r²SCAN gives Ba(PF₆)Cl [R3m, #160] a volume of 18.0 Å³/atom.
r²SCAN gives ScRu₂Sn [Fm-3m, #225] a volume of 16.2 Å³/atom.
r²SCAN gives Zr3Co2PtAl3 [P-62m] a volume of 16.5 Å³/atom.
r²SCAN predicts that RhSb₂O₆ [P4₂/mnm, #136] has a volume of 11.9 Å³/atom.
r²SCAN gives La₃Pd₄Zn₂ [C2/m, #12] a volume of 22.1 Å³/atom.
r2SCAN+rVV10 gives C₇H₈O₉PbS [P-1, #2] a volume of 9.8 Å³/atom.
r²SCAN gives Ca₂Pd₇In₁₂ [P-6, #174] a volume of 21.2 Å³/atom.
r²SCAN predicts that La₂PtAl₆ [P-3m1, #164] has a volume of 20.6 Å³/atom.